DFT results

tetragonal tungsten silicide WSi2 (I4/mmm), Sn_Si by PBEsol on r2SCAN geometries (remark: not checked against measurements; may not be converged with the cell's size) → solution energy of Sn relative to bulk Sn and bulk Si 2.33 eV
a-SiC:H with 42 at.% H (modeled as Si40C44H60), one triplet O2 molecule, energetically preferred site in one glass model, centered 2.92 Å from the nearest atom of the unperturbed network, closest approach O–H at 2.63 Å by r2SCAN+rVV10 (remark: not checked against measurements; the glass is a bond-switching model; the search can miss sites where the gas takes an electron or reacts) → dissolution energy (referenced to the free gas, negative if favorable) -0.33 eV, ZPE correction to E_sol 0.01 eV
amorphous SiN:H network in which H makes up 20% of the atoms (Si44N62H26 cell), one CO2 molecule, energetically preferred site in one glass model, centered 2.11 Å from the nearest atom of the unperturbed network, closest approach O–H at 2.07 Å by r2SCAN on r2SCAN+rVV10 geometries (remark: not checked against measurements; the glass is a bond-switching model; for the intact gas, which may also react with the glass) → dissolution energy (referenced to the free gas, negative if favorable) 0.17 eV
cubic intermetallic OsAl (Pm-3m), Cl bound to the Os vacancy, Cl neighbouring 8 Al and 5 Os, vacancy creation included, Cl from HCl precursor giving off H2, Os removed to its elemental phase by r2SCAN (remark: not checked against measurements) → E_sol (no ZPE) 4.02 eV, solution energy E_sol including zero-point energy 4.00 eV
cubic titanium nitride TiN (Fm-3m), F_i, most favorable position, F surrounded by 4 Ti and 4 N atoms, with respect to F in gaseous F2 by RPBE on rescaled r2SCAN geometries (remark: not checked against measurements) → E_sol (no ZPE) 2.76 eV, energy of solution corrected for zero-point vibrations using r2SCAN frequencies 2.84 eV
Ta4N3 (I4/mmm), Al on Ta's site, an ordered alloy, the lowest of the inequivalent sites by PBEsol on r2SCAN geometries (remark: not checked against measurements) → solution energy of Al relative to bulk Al and bulk Ta 0.97 eV
W (Im-3m), interstitial B, most stable site, B next to 6 W, B taken from α-rhombohedral B by r2SCAN (remark: this method missed its lab check on heats of solution) → E_sol (no ZPE) 2.23 eV
hydrogenated amorphous silicon carbonitride (SiCN:H) with 21% H (modelled as Si46N32C26H28), one Ne atom, at one cell's lowest site, centred 2.21 Å from the nearest atom of the undisturbed glass, closest contact Ne to H 2.22 Å by r2SCAN+rVV10 (remark: not checked against measurements; the glass is a bond-switching model) → dissolution energy (referenced to the free gas, negative if favorable) -0.13 eV, ZPE correction to E_sol 0.02 eV
a-C:H with 36 at.% H (modeled as C96H54), one NH3 molecule, energetically preferred site in one glass model, centered 2.12 Å from the nearest atom of the unperturbed network, closest approach H–C at 2.11 Å by PBE0-D3(BJ) on r2SCAN+rVV10 geometries (remark: not checked against measurements; the glass is a bond-switching model; for the intact gas, which may also react with the glass) → dissolution energy (referenced to the free gas, negative if favorable) -0.08 eV
glassy Al2O3, one Kr atom, energetically preferred site in one glass model, centered 0.66 Å from the nearest atom of the unperturbed network, closest approach Kr–O at 2.94 Å by r2SCAN+rVV10 (remark: not checked against measurements; a learned potential made the glass; bonds of the glass change) → dissolution energy (referenced to the free gas, negative if favorable) 2.35 eV, ZPE correction to E_sol 0.02 eV
HfN (Fm-3m), interstitial Ru by PBEsol on r2SCAN geometries (remark: not checked against measurements; it pushes an atom of N off its site) → solution energy of Ru relative to bulk Ru 9.52 eV
orthorhombic titanium silicide TiSi2 (Fddd), Mn_Si by optB86b-vdW on r2SCAN geometries (remark: not checked against measurements) → solution energy of Mn relative to bulk Mn and bulk Si 1.54 eV
hexagonal Ru (P63/mmc), Li_Ru by PBEsol on r2SCAN geometries (remark: not checked against measurements) → solution energy of Li relative to bulk Li 1.16 eV
organosilicate glass (SiCOH) with one methyl group to three Si (modelled as Si30C10O55H30), one N2 molecule, at one cell's lowest site, centred 3.42 Å from the nearest atom of the undisturbed glass, closest contact N to H 3.15 Å by PBE0-D3(BJ) on r2SCAN+rVV10 geometries (remark: not checked against measurements; the glass is a bond-switching model) → dissolution energy (referenced to the free gas, negative if favorable) -0.26 eV
Sn_i in a-SiN:H ([H] = 20 at.%), charge state 0, averaged over the lowest-energy site in each cell by HSE06 on r2SCAN geometries (remark: not checked against measurements; the glass is a bond-switching model; the guest binds to a flaw of the glass in some cells) → insertion energy relative to an isolated Sn atom -1.26 eV
orthorhombic nickel silicide NiSi (Pnma), B_i, most stable position, B coordination: 4 Si + 6 Ni, B precursor: B2H6, by-product: H2 by PBEsol on rescaled r2SCAN geometries (remark: not checked against measurements) → E_sol (no ZPE) 2.02 eV, energy of solution corrected for zero-point vibrations using r2SCAN frequencies 1.67 eV